According to DFT (PBEsol), LaGaSe2 (P21, No. 4) (+2% (001) biaxial strain) has a ΔE vs. the undeformed cell of 7.146 meV per atom and an average in-plane stress (tensile positive) of 2.324 GPa.
At the DFT-LDA level, KLi2F3 (Immm, No. 71) (+1.6% (010) biaxial strain) shows a ΔE vs. the undeformed cell of 1.916 meV per atom and an average in-plane stress (tensile positive) of 1.694 GPa.
At the AM05 level, ordered Ga1.5Al0.5NP (Cm, No. 8) (-0.75% axial strain in the [010] direction) shows a ΔE vs. the undeformed cell of 0.487 meV per atom and a σ_uniaxial (tensile > 0) of -1.310 GPa.
According to DFT (PBEsol), ordered Cd0.5Hg0.25Zn0.25Se (Cm, No. 8) (+0.8% (001) biaxial strain) has a ΔE vs. the undeformed cell of 0.672 meV per atom and an average in-plane stress (tensile positive) of 0.501 GPa.
According to PBEsol+D3(BJ)-ATM+SOC, CsAgPo (P4/nmm, No. 129) (under biaxial strain of +3% in the (001) plane, other dimensions fixed) has a ΔE vs. the undeformed cell of 8.937 meV per atom and an average in-plane stress (tensile positive) of 1.304 GPa.
At the SevenNet-0+D3(BJ) (machine-learned potential) level, MgCdZn4Se2Te4 (C222, No. 21) ([100]–[010] shear strain: +2.4%) shows a ΔE vs. the undeformed cell of 0.865 meV per atom and a σ_shear of 0.404 GPa.
According to MACE-MPA-0 (machine-learned potential), V2MoO8 (Cmm2, No. 35) (+2% axial strain in the [100] direction) has a ΔE vs. the undeformed cell of 3.290 meV per atom and a σ_uniaxial (tensile > 0) of 3.833 GPa.
At the r2SCAN meta-GGA level, Li5CuO4 (C2/m) (-0.5% biaxial strain in the (100) plane) shows a ΔE vs. the undeformed cell of 0.250 meV per atom and an average in-plane stress (tensile positive) of -0.856 GPa.
According to r2SCAN meta-GGA, AgSeO3 (P21/m, No. 11) (+1.5% (001) biaxial strain) has a ΔE vs. the undeformed cell of 2.257 meV per atom and an average in-plane stress (tensile positive) of 1.881 GPa.
At the r2SCAN+D4 level, ordered Al0.5In0.5O (I4mm, No. 107) (-1% axial strain in the [110] direction) shows a ΔE vs. the undeformed cell of 1.438 meV per atom and a σ_uniaxial (tensile > 0) of -2.999 GPa.
At the vdW-DF2 level, ordered MgS0.5Se0.5 (P-4m2, No. 115) (-2.4% axial strain in the [001] direction) shows a ΔE vs. the undeformed cell of 1.294 meV per atom and a σ_uniaxial (tensile > 0) of -0.706 GPa.
According to r2SCAN meta-GGA, wurtzite magnesium selenide (under biaxial strain of +1.5% in the (11-20) plane, other dimensions fixed) has a ΔE vs. the undeformed cell of 3.980 meV per atom and an average in-plane stress (tensile positive) of 1.574 GPa.